Calculations on the Ti-doped Σ5 (001) twist grain boundary of bcc Mo (areal solute density 1.01 atoms/nm²) with PBEsol (remark: the same calculation in r2SCAN missed its lab check; the solute's site lies off the boundary plane) yield a segregation energy at the most favorable segregation site, referenced to the lowest-energy bulk Mo site (negative means segregation is favorable) of 0.18 eV.